Simulation summary

[LDA] Ni1 Ta3 (space group Pm-3n), neutral Ta vacancy, cell size N_atoms = 32: density of states within about 0.4 eV of the Fermi level = 0.905 states/eV per atom
[LDA] Cu3 Pd3 Ti1 Y1 (space group Pm): density of states within about 0.4 eV of the Fermi level = 0.587 states/eV per atom